When the neutral Ba self-interstitial in Ba2Zn3Ga4Sn (P-4m2) (30-atom cell) is calculated with DFT (PBEsol), the density of states within about 0.4 eV of the Fermi level is 0.304 states/eV per atom.